Relaxed structures from a DFT study of these cases:
- the etch step (*Ge)(*GeF)GeF2 + F(g) → (*GeF)GeF3 + *Ge• (F• breaking the Ge-Ge back bond; once the site has reacted with 1 F2) on Ge(110), with one F on each top Ge atom
- the etch step F(g) → F (on the site's own Ge), with the surface's Ge-Ge parted (the first reaction of F• near the Ge-Ge back bond of (*Ge)(*GeF)GeF2; once the site has reacted with 1 F2) on Ge(110), with one F on each top Ge atom

They can include metastable forms and reference structures, such as a clean host or a free molecule. Learned potentials proposed many of the starting structures, and made any amorphous part.

A slab (F15Ge60H12, net moment 1 μB), relaxed in r2SCAN+rVV10 with the first 24 atoms held:
87
Lattice="11.9997 0 0 0 11.3135 0 0 0 25" pbc="T T F"
H 2 0.518 6
H 6 0.518 6
H 10 0.518 6
H 0 3.724 6
H 4 3.724 6
H 8 3.724 6
H 2 6.175 6
H 6 6.175 6
H 10 6.175 6
H 0 9.381 6
H 4 9.381 6
H 8 9.381 6
Ge 2 1.414 7.253
Ge 6 1.414 7.253
Ge 10 1.414 7.253
Ge 0 2.828 7.253
Ge 4 2.828 7.253
Ge 8 2.828 7.253
Ge 2 7.071 7.253
Ge 6 7.071 7.253
Ge 10 7.071 7.253
Ge 0 8.485 7.253
Ge 4 8.485 7.253
Ge 8 8.485 7.253
Ge 9.988 0.009 9.23
Ge 0.002 4.237 9.234
Ge 4.007 4.25 9.216
Ge 1.999 5.649 9.218
Ge 6.009 5.657 9.236
Ge 10.004 5.651 9.245
Ge 4.004 9.903 9.233
Ge 8.003 9.893 9.248
Ge 11.98 9.912 9.222
Ge 1.997 11.308 9.239
Ge 6.002 11.312 9.228
Ge 8.003 4.237 9.253
Ge 2.016 1.42 11.231
Ge 5.995 1.392 11.231
Ge 10 1.419 11.226
Ge 0.007 2.822 11.23
Ge 4.006 2.837 11.196
Ge 1.972 7.115 11.161
Ge 6.013 7.083 11.223
Ge 4.002 8.484 11.221
Ge 8.026 8.473 11.25
Ge 11.977 8.501 11.207
Ge 7.984 2.813 11.256
Ge 10.002 7.028 11.272
Ge 3.911 4.383 13.081
Ge 2.072 0.005 13.236
Ge 0.001 4.222 13.235
Ge 5.97 5.693 13.232
Ge 1.92 5.75 13.156
Ge 0.055 9.927 13.192
Ge 4.054 9.873 13.238
Ge 6.052 11.262 13.195
Ge 10.03 11.302 13.201
Ge 7.91 4.202 13.283
Ge 9.968 5.59 13.294
Ge 8.045 9.873 13.264
F 5.42 2.183 14.642
Ge 3.884 3.016 15.064
Ge 10.018 1.415 15.179
Ge 0.042 2.774 15.228
Ge 2.024 7.112 15.19
Ge 10.084 7.083 15.247
Ge 0.04 8.509 15.17
Ge 4.054 8.451 15.246
Ge 2.059 1.4 15.275
Ge 6.066 7.09 15.25
Ge 8.08 8.439 15.274
Ge 8.129 2.952 15.415
F 6.725 0.026 15.931
F 4.365 4.059 16.345
F 8.693 4.233 16.448
F 9.934 0.337 16.542
F 2.013 5.916 16.455
F 0.037 9.62 16.506
F 0.012 3.82 16.61
F 6.187 6.017 16.61
F 4.045 9.549 16.59
F 2.137 0.393 16.672
F 10.315 6.255 16.748
Ge 6.696 1.525 16.82
F 8.166 9.301 16.771
F 5.015 1.644 17.18
F 7.402 1.191 18.333

A slab (F15Ge60H12, net moment 1 μB), relaxed in r2SCAN+rVV10 with the first 24 atoms held:
87
Lattice="11.9997 0 0 0 11.3135 0 0 0 25" pbc="T T F"
H 2 0.518 6
H 6 0.518 6
H 10 0.518 6
H 0 3.724 6
H 4 3.724 6
H 8 3.724 6
H 2 6.175 6
H 6 6.175 6
H 10 6.175 6
H 0 9.381 6
H 4 9.381 6
H 8 9.381 6
Ge 2 1.414 7.253
Ge 6 1.414 7.253
Ge 10 1.414 7.253
Ge 0 2.828 7.253
Ge 4 2.828 7.253
Ge 8 2.828 7.253
Ge 2 7.071 7.253
Ge 6 7.071 7.253
Ge 10 7.071 7.253
Ge 0 8.485 7.253
Ge 4 8.485 7.253
Ge 8 8.485 7.253
Ge 10.001 0.013 9.248
Ge 11.998 4.234 9.235
Ge 4 4.252 9.22
Ge 9.995 5.647 9.221
Ge 1.992 5.659 9.243
Ge 6.01 5.655 9.229
Ge 3.997 9.894 9.235
Ge 11.994 9.904 9.223
Ge 2 11.312 9.234
Ge 5.998 11.311 9.231
Ge 8 4.224 9.25
Ge 8.005 9.893 9.256
Ge 2.005 1.41 11.23
Ge 6 1.399 11.224
Ge 0.002 2.815 11.225
Ge 4.002 2.821 11.189
Ge 1.972 7.071 11.243
Ge 6.005 7.077 11.214
Ge 10.012 7.054 11.21
Ge 3.985 8.474 11.223
Ge 11.992 8.513 11.219
Ge 9.996 1.398 11.267
Ge 7.997 2.828 11.268
Ge 8.019 8.48 11.267
Ge 4.011 4.304 13.116
Ge 0.025 4.2 13.233
Ge 10.024 5.618 13.183
Ge 6.018 5.69 13.215
Ge 3.981 9.866 13.218
Ge 11.947 9.971 13.174
Ge 2.01 11.307 13.222
Ge 5.98 11.277 13.197
Ge 9.91 0.063 13.332
Ge 7.991 4.241 13.269
Ge 1.981 5.689 13.269
Ge 7.984 9.829 13.317
F 8.008 1.437 13.433
Ge 11.962 8.54 15.123
Ge 10.055 7.019 15.162
Ge 5.954 7.052 15.246
Ge 3.978 8.468 15.225
Ge 2.046 1.372 15.258
Ge 0.04 2.797 15.256
Ge 7.981 2.905 15.344
Ge 3.687 3.204 15.267
Ge 1.935 7.148 15.292
Ge 8.024 8.331 15.312
Ge 6.346 1.072 15.354
Ge 9.996 1.472 15.377
F 7.437 11.168 15.99
F 2.763 4.452 16.05
F 5.153 3.369 16.18
F 4.956 0.793 16.367
F 10.18 5.945 16.515
F 11.897 9.608 16.488
F 2.059 0.313 16.617
F 0.078 3.876 16.61
F 5.779 6.012 16.618
F 4.067 9.492 16.616
F 7.94 4.041 16.659
F 10.173 0.533 16.817
F 1.675 6.524 16.881
F 8.22 8.976 16.904

A slab (F15Ge60H12, net moment 1 μB), relaxed in r2SCAN+rVV10 with the first 24 atoms held:
87
Lattice="11.9997 0 0 0 11.3135 0 0 0 25" pbc="T T F"
H 2 0.518 6
H 6 0.518 6
H 10 0.518 6
H 0 3.724 6
H 4 3.724 6
H 8 3.724 6
H 2 6.175 6
H 6 6.175 6
H 10 6.175 6
H 0 9.381 6
H 4 9.381 6
H 8 9.381 6
Ge 2 1.414 7.253
Ge 6 1.414 7.253
Ge 10 1.414 7.253
Ge 0 2.828 7.253
Ge 4 2.828 7.253
Ge 8 2.828 7.253
Ge 2 7.071 7.253
Ge 6 7.071 7.253
Ge 10 7.071 7.253
Ge 0 8.485 7.253
Ge 4 8.485 7.253
Ge 8 8.485 7.253
Ge 0.006 4.243 9.23
Ge 4 4.251 9.226
Ge 7.996 4.255 9.231
Ge 6 5.667 9.242
Ge 10.007 5.653 9.222
Ge 3.997 9.885 9.242
Ge 8.001 9.891 9.249
Ge 11.998 9.901 9.233
Ge 2.004 11.306 9.237
Ge 5.997 11.3 9.222
Ge 9.996 11.302 9.216
Ge 1.995 5.666 9.251
Ge 2.002 1.412 11.229
Ge 6.008 1.409 11.2
Ge 9.989 1.421 11.19
Ge 0.004 2.814 11.21
Ge 3.999 2.821 11.2
Ge 7.995 2.826 11.21
Ge 6.011 7.074 11.249
Ge 10.011 7.064 11.21
Ge 3.988 8.469 11.24
Ge 11.992 8.517 11.243
Ge 1.973 7.076 11.264
Ge 8.021 8.476 11.255
Ge 3.997 4.311 13.12
Ge 6.021 11.234 13.126
Ge 9.966 0.038 13.192
Ge 7.999 4.197 13.231
Ge 11.997 4.197 13.214
Ge 10.009 5.605 13.167
Ge 3.988 9.894 13.225
Ge 11.973 9.978 13.232
Ge 2.023 0.035 13.252
Ge 1.963 5.681 13.29
Ge 6.025 5.662 13.252
Ge 8.037 9.845 13.305
Ge 10.037 7.001 15.144
Ge 3.992 8.483 15.219
Ge 11.948 8.513 15.177
Ge 6.336 1.022 15.271
Ge 2.02 1.433 15.286
Ge 0.06 2.904 15.305
Ge 3.686 3.249 15.279
Ge 5.964 7.085 15.263
Ge 1.949 7.173 15.298
Ge 8.046 8.348 15.319
Ge 7.911 2.927 15.35
F 10.052 0.221 15.908
F 4.776 0.837 16.04
F 5.231 3.311 16.091
F 2.987 4.591 16.123
Ge 9.998 1.95 16.192
F 7.199 11.126 16.166
F 10.097 5.849 16.448
F 0.356 4.176 16.456
F 7.683 4.201 16.502
F 4.068 9.52 16.606
F 11.903 9.518 16.588
F 1.995 0.383 16.655
F 5.755 6.105 16.674
F 1.747 6.601 16.916
F 8.31 9.016 16.892
F 10.012 2.04 17.902

A slab (F15Ge60H12, net moment 1 μB), relaxed in r2SCAN+rVV10 with the first 24 atoms held:
87
Lattice="11.9997 0 0 0 11.3135 0 0 0 25" pbc="T T F"
H 2 0.518 6
H 6 0.518 6
H 10 0.518 6
H 0 3.724 6
H 4 3.724 6
H 8 3.724 6
H 2 6.175 6
H 6 6.175 6
H 10 6.175 6
H 0 9.381 6
H 4 9.381 6
H 8 9.381 6
Ge 2 1.414 7.253
Ge 6 1.414 7.253
Ge 10 1.414 7.253
Ge 0 2.828 7.253
Ge 4 2.828 7.253
Ge 8 2.828 7.253
Ge 2 7.071 7.253
Ge 6 7.071 7.253
Ge 10 7.071 7.253
Ge 0 8.485 7.253
Ge 4 8.485 7.253
Ge 8 8.485 7.253
Ge 1.993 0.003 9.243
Ge 6.001 0.004 9.238
Ge 9.995 0.01 9.228
Ge 0.004 4.235 9.24
Ge 4.004 4.244 9.221
Ge 1.999 5.648 9.219
Ge 6.006 5.646 9.22
Ge 3.999 9.908 9.234
Ge 8.004 9.904 9.227
Ge 11.985 9.907 9.226
Ge 8.006 4.235 9.253
Ge 10.007 5.651 9.254
Ge 2.007 1.423 11.242
Ge 10.004 1.424 11.218
Ge 4.003 2.832 11.206
Ge 1.976 7.097 11.176
Ge 6.008 7.082 11.186
Ge 4 8.48 11.216
Ge 8.026 8.457 11.191
Ge 11.983 8.493 11.212
Ge 5.997 1.396 11.254
Ge 7.991 2.819 11.261
Ge 11.997 2.842 11.252
Ge 10.01 7.026 11.29
Ge 3.933 4.363 13.106
Ge 1.926 5.716 13.17
Ge 5.981 5.686 13.178
Ge 0.053 9.918 13.195
Ge 4.053 9.853 13.247
Ge 8.052 9.873 13.171
Ge 2.07 11.302 13.233
Ge 6.051 11.253 13.213
Ge 10.032 11.302 13.183
Ge 7.931 4.223 13.278
Ge 11.971 4.233 13.279
Ge 9.958 5.654 13.368
F 5.513 2.124 14.662
Ge 3.965 2.929 15.051
Ge 9.956 1.358 15.199
Ge 2.017 7.086 15.191
Ge 6.077 7.069 15.181
Ge 0.06 8.528 15.198
Ge 8.014 8.523 15.2
Ge 2.057 1.389 15.261
Ge 0.001 2.747 15.256
Ge 10.046 7.193 15.347
Ge 4.051 8.412 15.251
Ge 8.165 3.043 15.444
F 9.211 4.289 16.133
F 4.463 3.841 16.428
F 10.007 0.189 16.48
F 2.03 5.888 16.455
F 6.306 5.906 16.463
F 0.178 9.642 16.524
F 7.777 9.678 16.479
F 0.057 3.774 16.649
F 4.078 9.502 16.599
F 2.187 0.389 16.662
F 10.216 6.486 16.915
F 5.515 1.455 17.271
Ge 6.854 2.516 17.455
F 8.007 1.601 18.331
F 6.383 3.768 18.5

A slab (F15Ge60H12, net moment 1 μB), relaxed in r2SCAN+rVV10 with the first 24 atoms held:
87
Lattice="11.9997 0 0 0 11.3135 0 0 0 25" pbc="T T F"
H 2 0.518 6
H 6 0.518 6
H 10 0.518 6
H 0 3.724 6
H 4 3.724 6
H 8 3.724 6
H 2 6.175 6
H 6 6.175 6
H 10 6.175 6
H 0 9.381 6
H 4 9.381 6
H 8 9.381 6
Ge 2 1.414 7.253
Ge 6 1.414 7.253
Ge 10 1.414 7.253
Ge 0 2.828 7.253
Ge 4 2.828 7.253
Ge 8 2.828 7.253
Ge 2 7.071 7.253
Ge 6 7.071 7.253
Ge 10 7.071 7.253
Ge 0 8.485 7.253
Ge 4 8.485 7.253
Ge 8 8.485 7.253
Ge 10 0.004 9.238
Ge 0.004 4.238 9.24
Ge 3.999 4.252 9.229
Ge 8.003 4.255 9.223
Ge 6.001 5.659 9.228
Ge 10.008 5.653 9.23
Ge 3.992 9.894 9.235
Ge 11.995 9.899 9.226
Ge 1.999 11.311 9.235
Ge 5.998 11.292 9.211
Ge 1.997 5.663 9.252
Ge 8.01 9.892 9.251
Ge 2.006 1.424 11.223
Ge 6.002 1.409 11.182
Ge 9.992 1.421 11.234
Ge 0.007 2.828 11.241
Ge 4.004 2.832 11.214
Ge 7.99 2.821 11.193
Ge 10.002 7.035 11.241
Ge 6.004 7.095 11.202
Ge 3.988 8.485 11.232
Ge 11.99 8.483 11.212
Ge 1.985 7.07 11.265
Ge 8.02 8.477 11.259
Ge 6.055 11.279 13.133
Ge 2.034 0.013 13.214
Ge 9.974 0.002 13.225
Ge 7.936 4.22 13.188
Ge 4.015 4.304 13.165
Ge 10.002 5.58 13.23
Ge 6.003 5.706 13.201
Ge 4.037 9.92 13.218
Ge 0 9.958 13.154
Ge 0.03 4.211 13.262
Ge 1.989 5.706 13.319
Ge 8.017 9.843 13.309
Ge 11.964 8.556 15.118
Ge 9.949 1.428 15.215
Ge 10.065 7.042 15.179
Ge 5.984 7.077 15.226
Ge 4.037 8.521 15.23
Ge 1.972 1.371 15.257
Ge 11.968 2.763 15.255
Ge 8.004 2.894 15.257
Ge 3.618 3.175 15.296
Ge 1.972 7.234 15.311
Ge 8.047 8.357 15.322
F 4.846 0.902 15.523
F 7.141 11.165 15.9
F 2.729 4.459 16.068
Ge 6.371 1.378 16.281
F 5.01 3.228 16.393
F 8.212 4.145 16.445
F 11.846 9.676 16.443
F 5.824 5.933 16.525
F 2.073 0.3 16.608
F 9.885 0.431 16.633
F 11.942 3.791 16.647
F 10.257 6.064 16.594
F 4.184 9.578 16.6
F 1.76 6.598 16.905
F 8.222 9.084 16.879
F 6.119 1.285 17.954

A slab (F15Ge60H12, net moment 1 μB), relaxed in r2SCAN+rVV10 with the first 24 atoms held:
87
Lattice="11.9997 0 0 0 11.3135 0 0 0 25" pbc="T T F"
H 2 0.518 6
H 6 0.518 6
H 10 0.518 6
H 0 3.724 6
H 4 3.724 6
H 8 3.724 6
H 2 6.175 6
H 6 6.175 6
H 10 6.175 6
H 0 9.381 6
H 4 9.381 6
H 8 9.381 6
Ge 2 1.414 7.253
Ge 6 1.414 7.253
Ge 10 1.414 7.253
Ge 0 2.828 7.253
Ge 4 2.828 7.253
Ge 8 2.828 7.253
Ge 2 7.071 7.253
Ge 6 7.071 7.253
Ge 10 7.071 7.253
Ge 0 8.485 7.253
Ge 4 8.485 7.253
Ge 8 8.485 7.253
Ge 6.002 0 9.229
Ge 9.987 0.009 9.229
Ge 0.002 4.236 9.233
Ge 4.007 4.25 9.215
Ge 1.998 5.649 9.218
Ge 6.009 5.657 9.233
Ge 10.005 5.651 9.245
Ge 4.004 9.903 9.234
Ge 8.001 9.893 9.248
Ge 11.98 9.912 9.221
Ge 1.998 11.308 9.238
Ge 8.004 4.237 9.252
Ge 2.016 1.421 11.231
Ge 5.995 1.392 11.237
Ge 9.997 1.421 11.222
Ge 0.006 2.822 11.23
Ge 4.007 2.837 11.195
Ge 1.972 7.113 11.164
Ge 6.013 7.084 11.218
Ge 4.002 8.484 11.223
Ge 11.976 8.498 11.203
Ge 7.983 2.815 11.256
Ge 10.001 7.029 11.273
Ge 8.023 8.476 11.251
Ge 3.913 4.382 13.079
Ge 2.072 0.001 13.231
Ge 0 4.221 13.237
Ge 1.922 5.748 13.16
Ge 5.973 5.692 13.223
Ge 0.051 9.931 13.18
Ge 4.057 9.871 13.242
Ge 6.048 11.273 13.212
Ge 10.026 11.301 13.193
Ge 7.914 4.205 13.282
Ge 9.971 5.595 13.298
Ge 8.039 9.877 13.268
F 5.43 2.22 14.706
Ge 3.869 3.03 15.071
Ge 10.018 1.41 15.168
Ge 0.042 2.766 15.226
Ge 2.015 7.117 15.193
Ge 6.067 7.081 15.243
Ge 4.054 8.443 15.25
Ge 0.038 8.521 15.159
Ge 2.061 1.396 15.267
Ge 10.086 7.092 15.252
Ge 8.076 8.441 15.277
Ge 8.143 2.96 15.416
F 6.697 0.054 15.961
F 4.268 4.089 16.364
F 8.743 4.243 16.428
F 9.93 0.326 16.526
F 1.967 5.942 16.473
F 0.045 9.638 16.49
F 0.009 3.807 16.612
F 6.197 5.978 16.58
F 4.056 9.531 16.602
F 2.157 0.389 16.664
Ge 6.722 1.553 16.847
F 10.334 6.275 16.756
F 8.142 9.304 16.774
F 5.061 1.72 17.261
F 7.475 1.209 18.336

A slab (F15Ge60H12, net moment 1 μB), relaxed in r2SCAN+rVV10 with the first 24 atoms held:
87
Lattice="11.9997 0 0 0 11.3135 0 0 0 25" pbc="T T F"
H 2 0.518 6
H 6 0.518 6
H 10 0.518 6
H 0 3.724 6
H 4 3.724 6
H 8 3.724 6
H 2 6.175 6
H 6 6.175 6
H 10 6.175 6
H 0 9.381 6
H 4 9.381 6
H 8 9.381 6
Ge 2 1.414 7.253
Ge 6 1.414 7.253
Ge 10 1.414 7.253
Ge 0 2.828 7.253
Ge 4 2.828 7.253
Ge 8 2.828 7.253
Ge 2 7.071 7.253
Ge 6 7.071 7.253
Ge 10 7.071 7.253
Ge 0 8.485 7.253
Ge 4 8.485 7.253
Ge 8 8.485 7.253
Ge 9.988 0.009 9.23
Ge 0.003 4.237 9.234
Ge 4.007 4.25 9.216
Ge 1.999 5.649 9.218
Ge 6.009 5.657 9.236
Ge 10.004 5.651 9.245
Ge 4.004 9.902 9.233
Ge 8.003 9.893 9.248
Ge 11.98 9.912 9.222
Ge 1.998 11.308 9.239
Ge 6.003 11.311 9.227
Ge 8.003 4.237 9.254
Ge 2.016 1.42 11.231
Ge 5.995 1.392 11.231
Ge 10 1.419 11.225
Ge 0.007 2.822 11.229
Ge 4.007 2.836 11.196
Ge 1.972 7.114 11.162
Ge 6.013 7.083 11.222
Ge 4.002 8.483 11.221
Ge 8.026 8.473 11.249
Ge 11.977 8.501 11.207
Ge 7.984 2.813 11.257
Ge 10.003 7.028 11.272
Ge 3.911 4.382 13.08
Ge 2.072 0.004 13.235
Ge 0.001 4.221 13.235
Ge 1.92 5.749 13.158
Ge 5.97 5.692 13.232
Ge 0.054 9.927 13.192
Ge 4.054 9.872 13.238
Ge 6.052 11.262 13.195
Ge 10.029 11.302 13.2
Ge 7.91 4.202 13.285
Ge 9.969 5.59 13.295
Ge 8.045 9.873 13.264
F 5.424 2.187 14.644
Ge 3.884 3.016 15.063
Ge 10.02 1.413 15.178
Ge 0.044 2.773 15.227
Ge 2.023 7.113 15.192
Ge 6.066 7.089 15.25
Ge 10.083 7.084 15.248
Ge 0.039 8.51 15.17
Ge 4.054 8.45 15.246
Ge 2.061 1.399 15.275
Ge 8.08 8.44 15.273
Ge 8.131 2.951 15.417
F 6.717 0.026 15.931
F 4.354 4.062 16.345
F 9.934 0.336 16.541
F 8.696 4.23 16.451
F 2.01 5.922 16.461
F 0.038 9.62 16.506
F 0.014 3.821 16.607
F 6.19 6.012 16.607
F 4.046 9.549 16.59
F 2.139 0.392 16.672
Ge 6.695 1.525 16.821
F 10.312 6.258 16.75
F 8.164 9.303 16.769
F 5.015 1.652 17.184
F 7.4 1.184 18.334

A slab (F15Ge60H12, net moment 1 μB), relaxed in r2SCAN+rVV10 with the first 24 atoms held:
87
Lattice="11.9997 0 0 0 11.3135 0 0 0 25" pbc="T T F"
H 2 0.518 6
H 6 0.518 6
H 10 0.518 6
H 0 3.724 6
H 4 3.724 6
H 8 3.724 6
H 2 6.175 6
H 6 6.175 6
H 10 6.175 6
H 0 9.381 6
H 4 9.381 6
H 8 9.381 6
Ge 2 1.414 7.253
Ge 6 1.414 7.253
Ge 10 1.414 7.253
Ge 0 2.828 7.253
Ge 4 2.828 7.253
Ge 8 2.828 7.253
Ge 2 7.071 7.253
Ge 6 7.071 7.253
Ge 10 7.071 7.253
Ge 0 8.485 7.253
Ge 4 8.485 7.253
Ge 8 8.485 7.253
Ge 1.993 0.003 9.243
Ge 6 0.007 9.24
Ge 9.993 0.011 9.228
Ge 0.004 4.235 9.239
Ge 4.003 4.243 9.221
Ge 1.999 5.648 9.219
Ge 6.005 5.647 9.22
Ge 3.999 9.909 9.235
Ge 8.002 9.904 9.227
Ge 11.984 9.909 9.225
Ge 8.005 4.235 9.253
Ge 10.007 5.65 9.252
Ge 2.006 1.425 11.242
Ge 10.002 1.425 11.218
Ge 4.004 2.833 11.208
Ge 1.975 7.099 11.174
Ge 6.006 7.085 11.185
Ge 3.998 8.483 11.218
Ge 8.026 8.457 11.191
Ge 11.981 8.493 11.21
Ge 5.995 1.394 11.259
Ge 7.988 2.82 11.261
Ge 11.996 2.842 11.252
Ge 10.008 7.026 11.287
Ge 3.929 4.368 13.106
Ge 1.922 5.72 13.169
Ge 5.978 5.689 13.176
Ge 0.051 9.92 13.193
Ge 4.056 9.857 13.247
Ge 8.048 9.873 13.169
Ge 2.07 11.302 13.232
Ge 6.053 11.26 13.225
Ge 10.029 11.301 13.182
Ge 7.927 4.225 13.275
Ge 11.968 4.234 13.278
Ge 9.955 5.654 13.366
F 5.506 2.139 14.669
Ge 3.954 2.939 15.054
Ge 9.951 1.359 15.197
Ge 2.014 7.09 15.19
Ge 6.076 7.07 15.179
Ge 4.049 8.414 15.25
Ge 0.056 8.53 15.196
Ge 8.013 8.523 15.197
Ge 2.052 1.391 15.258
Ge 11.996 2.748 15.254
Ge 10.043 7.193 15.346
Ge 8.162 3.047 15.441
F 9.214 4.289 16.128
F 4.444 3.846 16.437
F 9.999 0.194 16.48
F 2.023 5.893 16.455
F 6.305 5.904 16.458
F 0.171 9.645 16.521
F 7.777 9.672 16.481
F 0.054 3.773 16.649
F 4.077 9.498 16.602
F 2.186 0.391 16.658
F 10.216 6.486 16.913
F 5.52 1.458 17.277
Ge 6.855 2.525 17.455
F 8.013 1.618 18.334
F 6.381 3.779 18.496
